DFT results

crystal, case, method, remark, Gibbs energy barrier at 25 °C (largest rise from the reactants or any minimum reached first) [kJ/mol], "log10 of the Eyring rate per bond in s⁻¹ (25 °C, 1 mol/L of etchant)"
"Si–N bond-breaking step in wet etching of silicon nitride by aqueous HF2⁻ (Si(NH2)-NH at one corner of a Si4(NH)6 cage cluster, H at the others)", "1 M etchant, 3 more waters treated explicitly, associative channel", ωB97M-V/C-PCM//B3LYP-D4, this method missed its lab check; ωB97M-V's Si-N barriers are far below those from measured etch rates, 59.2, 2.4
attack of H3PO4 on Si(OH)3-OSn(OH)3 (a cluster representing tin silicate) that breaks the Si–O bond in water, "1 M etchant, 3 more waters treated explicitly, associative channel", ωB97M-V/SMD//B3LYP-D4, "this method missed its lab check; the metal has fewer neighbors than in many solids, so may react far more easily than its film; the metal may hold too few waters; forms with a further bridge, which can be much lower, were left out", 51.7, 3.7